Calculated properties

Task: estimate the PBE result for Mn2RhIr (#123).
Answer: largest atomic moment 2.91 μB, magnetisation 0.00 T, size of the spin polarisation at Fermi level 0.0 % and lead of parallel spins over the best other order -311 meV per magnetic atom

Q: What does r2SCAN give for LiReNF5 (P-1)?
A: The largest atomic moment is 0.62 μB, the magnetisation is 0.00 T and the lead of parallel spins over the best other order is -43.2 meV per magnetic atom.

Task: estimate the HSEsol result for K4NaAl5Te10 (P1).
Answer: computed band gap 3.02 eV

Q: What does r2SCAN+U give for Ac2CoCrO6 (#148)?
A: The energy of formation is -2.86 eV/atom.